With rSCAN, we obtain for B3 aluminum phosphide a mean electron effective mass of 0.32 electron masses.

Calculations on MgGeO2 (#36) with rev-vdW-DF2 yield a formation energy of -1.91 eV per atom.